[r2SCAN meta-GGA] RaNbO₃ [P6₃/mmc]: magnetic moment = 0.08 μB per atom
[r²SCAN+U] Fe₄B₆O₁₃ [I-42m]: magnetic moment = 0.00 μB per atom